Relaxed structures from a DFT study of In on Ge's site at the perfect screw dislocation in Ge (Fd-3m)

They can include metastable forms and reference structures, such as a clean host or a free molecule. Learned potentials proposed many of the starting structures, and made any amorphous part.

The defect in the dipole's cell (Ge575In, charge +1), relaxed in r2SCAN:
576
Lattice="21.2816 -19.7002 2.0054 20.7081 19.7002 -2.014 0 0 16.0607" pbc="T T T"
Ge 30.174 10.249 -0.999
Ge 27.837 9.48 -0.774
Ge 13.865 6.901 -0.664
Ge 13.871 9.36 -0.732
Ge 25.525 6.193 -0.563
Ge 16.186 10.206 -0.59
Ge 23.174 10.286 -0.572
Ge 16.185 12.669 -0.557
Ge 25.486 13.593 -0.611
Ge 18.552 6.139 -0.494
Ge 20.866 6.981 -0.483
Ge 20.856 9.444 -0.53
Ge 23.166 12.75 -0.52
Ge 18.499 13.509 -0.48
Ge 18.584 3.678 -0.344
Ge 18.477 15.971 -0.34
Ge 20.782 16.824 -0.318
Ge 20.721 19.281 -0.056
Ge 14.185 -0.475 0.049
Ge 16.443 0.376 -0.032
Ge 40.812 0.403 -0.001
Ge 5.839 0.473 0.084
Ge 25.763 -3.657 0.412
Ge 14.113 -2.94 0.379
Ge 30.009 0.583 0.408
Ge 5.715 2.922 0.375
Ge 36.092 3.654 0.412
Ge 28.078 -2.803 0.548
Ge 33.799 2.782 0.554
Ge 8.046 3.673 0.63
Ge 11.833 -3.877 0.671
Ge 8.045 6.151 0.733
Ge 11.826 -6.297 0.753
Ge 30.465 -6.972 0.868
Ge 31.353 6.97 0.888
Ge 10.361 9.417 1.008
Ge 31.359 9.432 0.959
Ge 9.471 -6.989 1.086
Ge 10.359 6.95 1.09
Ge 32.789 -6.189 1.234
Ge 28.992 6.302 1.234
Ge 12.701 10.178 1.238
Ge 32.779 -3.719 1.309
Ge 28.983 3.887 1.322
Ge 26.676 10.293 1.284
Ge 26.673 12.762 1.344
Ge 7.065 -2.774 1.438
Ge 12.749 2.798 1.402
Ge 15.049 6.103 1.391
Ge 17.361 9.402 1.433
Ge 24.349 9.473 1.418
Ge 15.014 13.482 1.441
Ge 15.068 3.64 1.548
Ge 22.041 6.169 1.532
Ge 17.368 6.94 1.487
Ge 24.357 7.011 1.455
Ge 19.677 10.242 1.477
Ge 19.669 12.704 1.522
Ge 21.982 13.547 1.511
Ge 4.75 -3.638 1.559
Ge 35.104 -2.931 1.578
Ge 26.71 2.923 1.598
Ge 10.752 -0.569 1.677
Ge 19.759 2.858 1.699
Ge 22.065 3.706 1.676
Ge 21.952 16.006 1.659
Ge 35.034 -0.473 1.891
Ge 26.596 0.455 1.935
Ge 17.537 -0.454 2.035
Ge 24.349 -0.397 2.011
Ge 2.293 0.441 1.985
Ge 12.968 0.369 1.965
Ge 19.837 0.401 1.982
Ge 37.337 0.373 2.003
Ge 6.975 -0.339 2.114
Ge 20.042 -16.839 2.28
Ge 22.346 -15.984 2.299
Ge 22.239 -3.696 2.307
Ge 17.595 -2.913 2.283
Ge 24.544 -2.844 2.35
Ge 22.324 -13.523 2.44
Ge 19.96 -6.995 2.447
Ge 15.287 -3.754 2.387
Ge 37.266 2.825 2.365
Ge 4.545 3.743 2.388
Ge 17.669 -12.751 2.485
Ge 24.637 -12.682 2.514
Ge 17.657 -10.292 2.539
Ge 24.637 -10.22 2.549
Ge 19.972 -9.455 2.492
Ge 15.301 -6.214 2.531
Ge 22.272 -6.154 2.456
Ge 15.355 -13.587 2.583
Ge 26.96 -6.916 2.619
Ge 10.623 -2.894 2.617
Ge 12.987 -9.499 2.744
Ge 26.953 -9.376 2.687
Ge 12.988 -7.047 2.747
Ge 29.311 -3.641 2.681
Ge 32.561 3.653 2.673
Ge 29.297 -6.117 2.81
Ge 9.199 3.008 2.763
Ge 32.547 6.118 2.818
Ge 9.103 0.599 3.048
Ge 30.055 0.636 2.981
Ge 30.176 10.267 3.024
Ge 33.989 -7.072 3.233
Ge 8.299 -6.131 3.164
Ge 30.2 3.041 3.244
Ge 11.548 6.112 3.168
Ge 8.313 -3.656 3.284
Ge 31.627 -2.887 3.33
Ge 11.551 3.641 3.315
Ge 27.836 7.041 3.297
Ge 13.869 9.384 3.293
Ge 27.839 9.496 3.278
Ge 13.874 6.921 3.361
Ge 16.189 10.211 3.426
Ge 23.171 10.278 3.441
Ge 25.483 13.58 3.392
Ge 18.544 6.131 3.519
Ge 25.52 6.206 3.463
Ge 20.86 6.974 3.529
Ge 20.853 9.437 3.482
Ge 16.184 12.673 3.459
Ge 23.165 12.74 3.491
Ge 18.498 13.514 3.538
Ge 36.279 -3.755 3.581
Ge 3.546 -2.835 3.626
Ge 16.261 2.815 3.614
Ge 25.536 3.745 3.595
Ge 38.589 -2.912 3.69
Ge 23.231 2.897 3.709
Ge 18.572 3.667 3.668
Ge 18.474 15.976 3.679
Ge 20.779 16.826 3.701
Ge 38.561 -0.452 3.949
Ge 27.942 -0.332 3.885
Ge 3.383 -0.39 3.983
Ge 20.988 -0.42 4.027
Ge 16.305 0.367 3.991
Ge 23.262 0.441 4.002
Ge 33.976 0.375 4.009
Ge 40.854 0.402 3.996
Ge 20.712 19.282 3.992
Ge 13.985 -0.489 4.099
Ge 5.639 0.461 4.063
Ge 23.523 -16.805 4.28
Ge 18.868 -16.026 4.325
Ge 18.764 -3.73 4.308
Ge 21.069 -2.877 4.284
Ge 31.751 -0.558 4.281
Ge 18.791 -6.189 4.448
Ge 25.748 -3.635 4.423
Ge 14.111 -2.939 4.393
Ge 5.713 2.924 4.391
Ge 36.073 3.643 4.436
Ge 18.84 -13.564 4.471
Ge 25.81 -13.499 4.524
Ge 21.154 -12.718 4.459
Ge 21.146 -10.255 4.502
Ge 23.464 -9.414 4.542
Ge 16.477 -7.027 4.527
Ge 23.458 -6.949 4.488
Ge 28.064 -2.773 4.538
Ge 14.17 -12.782 4.636
Ge 16.482 -9.487 4.563
Ge 25.777 -6.105 4.583
Ge 11.777 -3.688 4.648
Ge 33.754 2.8 4.585
Ge 28.13 -12.683 4.696
Ge 14.167 -10.327 4.704
Ge 28.131 -10.225 4.71
Ge 7.991 3.861 4.684
Ge 11.781 -6.168 4.755
Ge 8.001 6.281 4.763
Ge 30.47 -6.981 4.884
Ge 31.357 6.957 4.894
Ge 30.46 -9.444 4.962
Ge 10.365 9.429 5.021
Ge 31.355 9.422 4.97
Ge 9.465 -6.966 5.114
Ge 10.355 6.968 5.097
Ge 32.825 -6.295 5.215
Ge 32.83 -3.87 5.284
Ge 29.033 6.176 5.253
Ge 12.696 10.204 5.271
Ge 26.655 10.324 5.304
Ge 7.075 -2.816 5.418
Ge 12.761 2.758 5.45
Ge 29.038 3.705 5.357
Ge 15.051 6.082 5.405
Ge 17.362 9.398 5.448
Ge 24.342 9.476 5.437
Ge 26.654 12.779 5.368
Ge 22.03 6.174 5.549
Ge 17.367 6.933 5.504
Ge 24.344 7.014 5.474
Ge 19.681 10.24 5.491
Ge 19.675 12.704 5.534
Ge 15.016 13.483 5.461
Ge 21.99 13.549 5.524
Ge 4.756 -3.659 5.561
Ge 35.111 -2.939 5.593
Ge 26.71 2.927 5.607
Ge 15.078 3.615 5.569
Ge 9.07 0.552 5.689
Ge 19.749 2.86 5.712
Ge 22.054 3.713 5.691
Ge 21.963 16.012 5.671
Ge 35.181 -0.474 5.931
Ge 26.804 0.474 5.902
Ge 17.528 -0.457 6.005
Ge 6.856 -0.388 5.978
Ge 24.493 -0.384 6.007
Ge 19.807 0.403 5.978
Ge 37.444 0.372 6.007
Ge 12.848 0.323 6.131
Ge 2.299 0.438 6.056
Ge 20.054 -16.842 6.293
Ge 22.356 -15.991 6.311
Ge 22.249 -3.685 6.326
Ge 17.585 -2.913 6.29
Ge 15.28 -3.759 6.407
Ge 24.559 -2.834 6.376
Ge 37.281 2.817 6.371
Ge 4.543 3.743 6.402
Ge 22.332 -13.53 6.454
Ge 17.661 -12.756 6.503
Ge 24.645 -12.688 6.529
Ge 19.972 -9.453 6.511
Ge 19.963 -6.991 6.466
Ge 15.299 -6.219 6.539
Ge 22.279 -6.148 6.473
Ge 15.343 -13.595 6.607
Ge 17.654 -10.294 6.556
Ge 24.637 -10.228 6.563
Ge 26.954 -6.947 6.628
Ge 9.199 2.876 6.63
Ge 12.979 -9.495 6.73
Ge 26.961 -9.413 6.695
Ge 12.977 -7.035 6.713
Ge 29.272 -3.659 6.669
Ge 32.512 3.636 6.717
Ge 29.278 -6.131 6.819
Ge 10.625 -3.022 6.78
Ge 32.525 6.111 6.839
Ge 31.72 -0.614 6.925
Ge 30.172 10.254 7.034
Ge 10.72 -0.612 7.065
Ge 8.278 -6.125 7.191
Ge 31.626 -3.026 7.211
Ge 11.528 6.108 7.173
Ge 33.979 -7.04 7.284
Ge 8.274 -3.656 7.333
Ge 11.509 3.634 7.297
Ge 27.831 7.042 7.262
Ge 13.874 9.353 7.293
Ge 27.834 9.491 7.262
Ge 30.191 2.893 7.369
Ge 13.867 6.896 7.365
Ge 16.187 10.205 7.44
Ge 25.486 13.595 7.423
Ge 18.551 6.139 7.538
Ge 25.52 6.2 7.469
Ge 20.856 9.445 7.502
Ge 23.173 10.287 7.46
Ge 16.186 12.669 7.474
Ge 23.166 12.751 7.512
Ge 18.501 13.507 7.55
Ge 36.282 -3.758 7.598
Ge 3.568 -2.839 7.633
Ge 16.279 2.823 7.643
Ge 25.536 3.74 7.613
Ge 20.865 6.983 7.55
Ge 38.586 -2.912 7.712
Ge 23.228 2.896 7.714
Ge 18.583 3.679 7.689
Ge 18.478 15.968 7.692
Ge 20.783 16.822 7.712
Ge 33.849 0.313 7.887
Ge 38.543 -0.457 8.001
Ge 3.528 -0.39 8.007
Ge 20.975 -0.419 8.014
Ge 27.837 -0.387 8.016
Ge 16.441 0.377 8.003
Ge 23.274 0.436 7.966
Ge 40.821 0.403 8.028
Ge 20.726 19.279 7.973
Ge 14.184 -0.474 8.082
Ge 5.843 0.472 8.114
Ge 23.52 -16.803 8.307
Ge 18.874 -16.024 8.334
Ge 18.757 -3.725 8.32
Ge 21.063 -2.876 8.296
Ge 30.05 0.564 8.265
Ge 25.754 -3.659 8.44
Ge 14.112 -2.939 8.411
Ge 5.716 2.921 8.405
Ge 36.071 3.616 8.438
Ge 18.843 -13.564 8.484
Ge 25.812 -13.498 8.549
Ge 21.156 -12.72 8.469
Ge 21.147 -10.26 8.515
Ge 16.467 -7.029 8.543
Ge 23.456 -6.957 8.503
Ge 18.782 -6.188 8.462
Ge 16.474 -9.492 8.579
Ge 23.463 -9.419 8.555
Ge 25.775 -6.123 8.596
Ge 28.071 -2.816 8.582
Ge 33.755 2.75 8.566
Ge 14.15 -12.778 8.655
Ge 14.147 -10.308 8.716
Ge 11.833 -3.875 8.703
Ge 8.047 3.673 8.66
Ge 28.124 -12.663 8.763
Ge 28.128 -10.21 8.755
Ge 11.825 -6.295 8.785
Ge 8.046 6.151 8.762
Ge 30.466 -6.972 8.896
Ge 31.354 6.967 8.918
Ge 30.465 -9.439 8.978
Ge 10.36 9.418 9.036
Ge 31.358 9.43 8.989
Ge 9.471 -6.985 9.119
Ge 10.359 6.951 9.119
Ge 32.787 -6.185 9.241
Ge 28.997 6.28 9.25
Ge 32.784 -3.712 9.331
Ge 28.993 3.859 9.332
Ge 12.701 10.178 9.255
Ge 26.675 10.295 9.32
Ge 12.749 2.799 9.433
Ge 15.048 6.105 9.423
Ge 26.672 12.763 9.379
Ge 7.065 -2.774 9.469
Ge 17.367 6.941 9.519
Ge 24.356 7.013 9.489
Ge 17.36 9.403 9.465
Ge 24.349 9.475 9.451
Ge 19.676 10.243 9.508
Ge 15.011 13.485 9.469
Ge 21.98 13.547 9.543
Ge 4.75 -3.637 9.592
Ge 35.111 -2.941 9.608
Ge 26.712 2.919 9.618
Ge 15.067 3.641 9.58
Ge 22.04 6.171 9.565
Ge 19.667 12.704 9.554
Ge 10.751 -0.568 9.709
Ge 19.76 2.859 9.731
Ge 22.066 3.708 9.71
Ge 21.951 16.006 9.691
Ge 35.008 -0.489 9.912
Ge 26.64 0.453 9.95
Ge 24.38 -0.395 10.027
Ge 2.297 0.44 10.014
Ge 12.966 0.371 9.997
Ge 19.837 0.402 10.019
Ge 37.321 0.368 10.008
Ge 17.537 -0.453 10.07
Ge 6.976 -0.339 10.146
Ge 20.043 -16.84 10.312
Ge 22.347 -15.984 10.33
Ge 22.242 -3.696 10.337
Ge 17.594 -2.913 10.315
Ge 15.286 -3.755 10.419
Ge 24.548 -2.844 10.384
Ge 37.256 2.816 10.397
Ge 4.545 3.741 10.418
Ge 22.323 -13.524 10.471
Ge 17.656 -12.77 10.515
Ge 24.637 -12.684 10.544
Ge 19.967 -9.463 10.523
Ge 19.957 -7 10.476
Ge 22.271 -6.157 10.485
Ge 15.336 -13.613 10.611
Ge 17.649 -10.305 10.569
Ge 24.636 -10.222 10.579
Ge 15.301 -6.215 10.563
Ge 10.623 -2.893 10.649
Ge 26.952 -9.38 10.717
Ge 26.959 -6.922 10.65
Ge 29.318 -3.656 10.71
Ge 32.551 3.632 10.705
Ge 12.986 -9.501 10.775
Ge 12.988 -7.048 10.778
Ge 29.295 -6.127 10.84
Ge 9.199 3.01 10.794
Ge 32.546 6.103 10.846
Ge 30.115 0.588 10.869
Ge 9.102 0.6 11.08
Ge 30.177 10.262 11.055
Ge 33.988 -7.074 11.246
Ge 8.298 -6.13 11.197
Ge 30.2 2.988 11.248
Ge 11.547 6.115 11.198
Ge 8.313 -3.655 11.316
Ge 31.636 -2.907 11.339
Ge 11.55 3.644 11.345
Ge 27.848 7.018 11.323
Ge 13.864 9.394 11.321
Ge 27.844 9.48 11.305
Ge 13.871 6.929 11.39
Ge 25.481 13.581 11.424
Ge 18.544 6.132 11.55
Ge 25.525 6.201 11.491
Ge 20.852 9.438 11.514
Ge 16.187 10.214 11.456
Ge 23.17 10.278 11.473
Ge 16.178 12.675 11.49
Ge 23.163 12.741 11.523
Ge 36.274 -3.753 11.624
Ge 16.261 2.817 11.646
Ge 25.546 3.74 11.623
Ge 20.86 6.975 11.561
Ge 18.493 13.516 11.568
Ge 38.585 -2.914 11.719
Ge 3.544 -2.834 11.658
Ge 23.24 2.894 11.738
Ge 18.572 3.668 11.699
Ge 18.469 15.979 11.711
Ge 20.775 16.827 11.732
Ge 28.002 -0.341 11.887
Ge 38.549 -0.454 11.966
Ge 3.381 -0.39 12.015
Ge 33.96 0.345 12.03
Ge 16.304 0.369 12.023
Ge 23.292 0.437 12.026
Ge 40.844 0.4 12.016
Ge 20.699 19.282 12.019
Ge 13.984 -0.489 12.131
Ge 21.008 -0.419 12.054
Ge 5.638 0.461 12.095
Ge 31.732 -0.588 12.213
Ge 23.524 -16.807 12.31
Ge 18.767 -3.73 12.338
Ge 21.073 -2.878 12.315
Ge 18.859 -16.032 12.354
Ge 14.11 -2.94 12.424
Ge 5.712 2.924 12.422
Ge 18.834 -13.569 12.502
Ge 21.15 -12.722 12.488
Ge 21.144 -10.259 12.532
Ge 23.457 -6.952 12.517
Ge 18.791 -6.191 12.479
Ge 25.76 -3.638 12.453
Ge 36.057 3.63 12.47
Ge 25.809 -13.501 12.554
Ge 16.48 -9.493 12.593
Ge 23.462 -9.417 12.572
Ge 16.477 -7.03 12.557
Ge 25.776 -6.11 12.613
Ge 28.082 -2.785 12.573
Ge 33.739 2.775 12.621
Ge 14.166 -12.793 12.667
Ge 28.129 -12.685 12.726
Ge 14.165 -10.335 12.733
Ge 28.13 -10.229 12.74
Ge 11.777 -3.69 12.678
Ge 7.99 3.862 12.715
Ge 11.781 -6.17 12.785
Ge 8.001 6.282 12.794
Ge 30.469 -6.984 12.918
Ge 31.363 6.942 12.926
Ge 30.458 -9.446 12.992
Ge 31.357 9.411 12.999
Ge 9.466 -6.97 13.144
Ge 10.354 6.97 13.129
Ge 10.364 9.432 13.053
Ge 32.832 -6.312 13.231
Ge 32.83 -3.9 13.306
Ge 29.045 6.142 13.278
Ge 12.693 10.21 13.304
Ge 26.659 10.316 13.33
Ge 29.053 3.661 13.393
Ge 15.047 6.089 13.436
Ge 26.656 12.773 13.395
Ge 7.074 -2.815 13.45
Ge 12.76 2.759 13.48
Ge 17.366 6.935 13.534
Ge 24.349 7.01 13.503
Ge 17.36 9.4 13.478
Ge 24.343 9.472 13.466
Ge 19.678 10.242 13.521
Ge 15.011 13.487 13.493
Ge 4.754 -3.658 13.593
Ge 35.097 -2.926 13.631
Ge 26.716 2.918 13.635
Ge 15.076 3.62 13.599
Ge 22.034 6.172 13.578
Ge 19.671 12.706 13.564
Ge 21.987 13.551 13.555
Ge 9.069 0.552 13.721
Ge 19.753 2.859 13.741
Ge 22.06 3.711 13.72
Ge 21.961 16.014 13.701
Ge 26.853 0.469 13.924
Ge 17.534 -0.457 14.032
Ge 35.172 -0.454 13.989
Ge 6.855 -0.387 14.009
Ge 24.529 -0.388 14.033
Ge 19.816 0.401 14.002
Ge 37.439 0.369 14.025
Ge 2.289 0.438 14.085
Ge 12.847 0.324 14.161
Ge 20.048 -16.846 14.321
Ge 22.351 -15.996 14.34
Ge 17.587 -2.914 14.32
Ge 15.281 -3.76 14.436
Ge 22.256 -3.685 14.355
Ge 24.57 -2.837 14.406
Ge 37.278 2.817 14.404
Ge 4.541 3.741 14.432
Ge 22.327 -13.536 14.483
Ge 17.656 -12.761 14.534
Ge 19.97 -9.456 14.541
Ge 19.964 -6.993 14.496
Ge 22.28 -6.148 14.503
Ge 15.338 -13.605 14.64
Ge 24.639 -12.697 14.558
Ge 17.653 -10.298 14.586
Ge 24.629 -10.24 14.593
Ge 15.3 -6.221 14.568
Ge 26.95 -9.431 14.726
Ge 12.978 -7.039 14.742
Ge 26.939 -6.972 14.657
Ge 29.27 -3.704 14.711
Ge 9.199 2.877 14.661
Ge 12.98 -9.501 14.759
Ge 10.625 -3.022 14.81
Ge 32.5 3.614 14.773
Ge 29.254 -6.161 14.852
In 31.67 -0.595 14.919
Ge 32.525 6.094 14.875
Ge 10.719 -0.613 15.094
Ge 8.278 -6.127 15.221
Ge 31.618 -3.131 15.239
Ge 11.527 6.109 15.204
Ge 33.974 -7.032 15.319
Ge 11.509 3.635 15.327
Ge 27.839 7.028 15.285
Ge 8.274 -3.657 15.363
Ge 30.17 2.877 15.451
Ge 36.275 -3.754 15.627
Ge 25.542 3.733 15.643
Ge 38.579 -2.909 15.744
Ge 3.565 -2.838 15.664
Ge 16.279 2.824 15.671
Ge 23.232 2.892 15.744
Ge 38.531 -0.453 16.031
Ge 3.522 -0.389 16.037
Ge 20.983 -0.42 16.039
Ge 23.285 0.432 15.987
Ge 33.882 0.362 15.985
Ge 27.828 -0.362 16.089
Ge 23.516 -16.804 16.336
Ge 18.759 -3.725 16.348
Ge 21.066 -2.877 16.324
Ge 18.871 -16.023 16.363
Ge 18.845 -13.562 16.514
Ge 21.156 -12.72 16.498
Ge 21.147 -10.259 16.546
Ge 23.456 -6.957 16.535
Ge 18.783 -6.188 16.492
Ge 25.81 -13.5 16.579
Ge 16.474 -9.492 16.609
Ge 23.463 -9.419 16.585
Ge 16.467 -7.029 16.573
Ge 25.775 -6.123 16.624
Ge 14.149 -12.782 16.688
Ge 14.147 -10.311 16.746
Ge 28.122 -12.665 16.794
Ge 28.127 -10.212 16.787
Ge 30.463 -9.438 17.013
